Computed values

With DFT-HSE06, we obtain for a B–Te defect pair (B_Si–Te_Si) in Si-I (charge 0, spin 1/2, about Cs symmetry, nucleus: Te with 1 B at 2.40 Å and 3 Si at 2.64 to 2.66 Å, part of the defect, 2.66 Å from the atom with the most spin) (remark: the cell is far too small for this state; sensitive to the k-mesh; the isotropic part lacks core polarization; in a test radical the isotropic part was over 25% off the all-electron value) a ¹²⁵Te principal hyperfine coupling of smallest magnitude of -2990 MHz, a ¹²⁵Te hyperfine coupling, principal component of middle absolute value of -3001 MHz and a principal hyperfine constant A of ¹²⁵Te with the greatest absolute value of -3023 MHz.